Within r2SCAN, against HSE06's band edges, a substitutional Ru impurity at the Ag site in Ag2CdSiTeS3 (Cm) is found to have a donor ionization energy ΔED from the conduction band edge of 0.86 eV and a deepest defect level measured from the nearest band edge of 0.64 eV.